Simulation summary

[r2SCAN meta-GGA] lanthanum(III) oxide (La2O3) (space group P-3m1), Ni hopping between interstitial positions, hexagonal, net charge 0: barrier to migration along the (0 0 1) plane = 0.67 eV, activation barrier for 3D migration (upper bound) = 0.98 eV
[RPA+ on HSE06's orbitals] SiC, Cr migration by the interstitial mechanism, 4H, charge 0 (remark: At the highest saddle the closed shell isn't the lowest electronic state; If the spin changes on the way, to 2 unpaired electrons, the barrier in r2SCAN in the smaller cell could be as low as 3.01 eV; If the spin changes on the way, to 4 unpaired electrons, the barrier in r2SCAN could be as low as 2.60 eV; If the spin changes on the way, to 4 unpaired electrons, the barrier in HSE06 could be as low as 2.50 eV; this method missed its lab check): hopping barrier within the (0 0 1) plane = 3.45 eV
[HSE06 hybrid DFT] ZnTe, He migration by the interstitial mechanism, zinc-blende, charge 0 (remark: this method missed its lab check): migration barrier in all three dimensions = 0.57 eV
[r2SCAN meta-GGA] GeO2, Pd migration by the interstitial mechanism, α-quartz, charge +2 (remark: this method missed its lab check): [0 0 1] migration barrier = 0.90 eV
[r2SCAN meta-GGA] nickel (Ni), V_Ni-mediated Pd_Ni diffusion: energy barrier for three-dimensional migration = 1.23 eV, highest saddle-point energy for solute jumps = 1.23 eV, diffusion activation energy = 2.59 eV, monovacancy formation energy = 1.52 eV, vacancy–solute binding energy (positive values indicate attraction) = 0.15 eV
[HSE06 on a learned potential's paths] monoclinic Cu2SiS3, Cu diffusion via vacancies, ion charge: 1, path: the easiest: activation energy for migration = 0.61 eV
[HSE06 on a learned potential's paths] MgCd3Te4 (space group P-43m), Mg hopping between interstitial positions, ion charge: 2, path: the easiest: activation energy for migration = 0.67 eV
[r2SCAN meta-GGA] magnesia (MgO), Br hopping between interstitial positions, singly positive (remark: The lowest form's or the saddle's largest moves, in the smaller cell and then in HSE06, add up to over 0.8 Å, so HSE06's value is less sure): energy barrier for three-dimensional migration = 2.20 eV
[HSE06 hybrid DFT] ZnS (space group F-43m), He migration by the interstitial mechanism, zinc-blende, charge 0: energy barrier for three-dimensional migration = 0.68 eV
[r2SCAN on a learned potential's paths] Ni7Pd5 (space group C2/m), Ni diffusion via vacancies, path: the easiest: activation energy for migration = 0.81 eV
[RPA+ on HSE06's orbitals] molybdenum(IV) sulfide (MoS2), N hopping between interstitial positions, bulk 2H, singly negative (remark: The program warned of gap_may_close; this method missed its lab check): hopping barrier within the (0 0 1) plane = 2.56 eV
[r2SCAN meta-GGA] gold (Au), V_Au-mediated Cu_Au diffusion: energy barrier for three-dimensional migration = 0.51 eV, highest saddle-point energy for solute jumps = 0.51 eV, diffusion activation energy = 0.96 eV, monovacancy formation energy = 0.46 eV, vacancy–solute binding energy (positive values indicate attraction) = 0.01 eV [expt.: Au (Fm-3m): activation energy of diffusion 1.76 eV (for Cu, at 0.77-0.95 of melting point)]
[HSE06 hybrid DFT] indium(III) phosphide (InP), He hopping between interstitial positions, net charge 0: energy barrier for three-dimensional migration = 0.52 eV
[RPA+ on r2SCAN's orbitals] SiGe, Ar hopping between interstitial positions, ordered zinc-blende, net charge 0: migration barrier in all three dimensions = 1.42 eV
[HSE06 hybrid DFT] yttrium aluminum garnet (Y3Al5O12) (space group Ia-3d), Cl hopping between interstitial positions, garnet, singly negative (remark: In r2SCAN a form with the displaced host atom further from the guest, or the host further rearranged, lies up to 0.7 eV below the lowest compact form): [1 -1 1] migration barrier = 0.98 eV
[RPA+ on HSE06's orbitals] boron monoarsenide (BAs), Si hopping between interstitial positions, zinc-blende, net charge 0 (remark: this method missed its lab check): migration barrier in all three dimensions = 1.95 eV
[RPA+ on HSE06's orbitals] indium sesquioxide (In2O3), Br hopping between interstitial positions, bixbyite, singly negative (remark: In r2SCAN a form with the displaced host atom further from the guest, or the host further rearranged, lies up to 0.3 eV below the lowest compact form; this method missed its lab check): migration barrier in all three dimensions = 1.84 eV
[r2SCAN on a learned potential's paths] Sc5Ge3 (space group P63/mcm), Sc diffusion via vacancies, path: the easiest: activation energy for migration = 1.33 eV
[HSE06 hybrid DFT] aluminium nitride (AlN), Fe hopping between interstitial positions, net charge 0, unpaired electrons: 2 (remark: 2 of the search's elastic bands or relaxations gave no result, which could hide a lower path): barrier to migration along the (0 0 1) plane = 1.08 eV
[HSE06 hybrid DFT] zirconium orthosilicate (ZrSiO4), Fe hopping between interstitial positions, zircon-type, triply positive, unpaired electrons: 5 (remark: this method missed its lab check): [0 0 1] migration barrier = 0.38 eV
[HSE06 hybrid DFT] boron nitride (BN) (space group F-43m), V_B-mediated Si_B diffusion, zinc-blende, doubly negative: energy barrier for three-dimensional migration = 3.87 eV, highest saddle-point energy for solute jumps = 1.29 eV
[RPA+ on HSE06's orbitals] cadmium(II) telluride (CdTe), Zn hopping between interstitial positions, doubly positive (remark: this method missed its lab check): migration barrier in all three dimensions = 0.77 eV
[RPA+ on HSE06's orbitals] zirconium oxide (ZrO2), As hopping between interstitial positions, monoclinic, singly negative (remark: this method missed its lab check): hopping barrier within the (1 0 0) plane = 1.85 eV
[RPA+ on r2SCAN's orbitals] silicon dioxide (SiO2), Be hopping between interstitial positions, α-quartz, doubly positive (remark: this method missed its lab check): [0 0 1] migration barrier = 0.49 eV
[r2SCAN meta-GGA] lithium metatantalate (LiTaO3) (space group R3c), V_O-mediated F_O diffusion, rhombohedral, singly positive: barrier to migration along, but not necessarily only along, [1 2 -1] = 2.03 eV, highest saddle-point energy for solute jumps = 2.03 eV, activation barrier for 3D migration (upper bound) = 2.00 eV
[HSE06 hybrid DFT] CaF2, Cu migration by the interstitial mechanism, fluorite-type, charge +2, unpaired electrons: 1 (remark: r2SCAN's value in the smaller cell, where this and the later corrections are taken, differs from the larger cell's by 0.23 eV; this method missed its lab check): migration barrier in all three dimensions = 1.99 eV
[HSE06 on a learned potential's paths] gadolinium titanate pyrochlore, O diffusion via vacancies, ion charge: -2, path: the easiest: activation energy for migration = 0.38 eV
[HSE06 hybrid DFT] Ga2O3, Ti migration by the interstitial mechanism, β-phase, charge +4 (remark: this method missed its lab check): [0 0 1] migration barrier = 0.87 eV
[HSE06 hybrid DFT] hafnium orthosilicate (HfSiO4) (space group I41/amd), Ar hopping between interstitial positions, zircon-type, net charge 0: [0 0 1] migration barrier = 0.02 eV
[HSE06 on a learned potential's paths] Ba3SrTi4O12 (space group I4mm), O diffusion via vacancies, ion charge: -2, path: the easiest: activation energy for migration = 0.67 eV
[HSE06 on a learned potential's paths] stannite Cu2HgGeS4 (space group I-42m), Cu migration by the interstitial mechanism, charge: 1, path: the easiest: activation energy for migration = 0.29 eV
[RPA+ on r2SCAN's orbitals] elemental silicon (Si), Sn hopping between interstitial positions, net charge 0 (remark: In r2SCAN a form with the displaced host atom further from the guest, or the host further rearranged, lies up to 0.1 eV below the lowest compact form; r2SCAN's gap at that k-point is only 0.28 eV in one structure, and the RPA is unsure at small gaps): migration barrier in all three dimensions = 0.51 eV